Computed values

1. amorphous InGaZnO4 generated with a cooling rate of 270 K/ps, O atom (bonded to 2 Ga and 2 Zn; 3.85 Å from the defect) at interstitial H (charge +1; as a hydroxyl; nearest metals Ga at 2.3 Å, Zn at 2.5 Å, Zn at 2.6 Å, Ga at 2.6 Å and Zn at 2.8 Å): HSE06 on r2SCAN geometries (remark: such values missed their lab check; a learned potential made the glass; includes a lasting rearrangement of the glass) quadrupole coupling C_Q of ¹⁷O -2.09 MHz